DFT results

S transport along the Σ9 (114) symmetric [1-10]-tilt grain boundary in face-centered cubic Cu; GGA-PBEsol (remark: the same calculation in r2SCAN missed its lab check); segregation energy from its most stable site in bulk Cu (negative if bound): -0.49 eV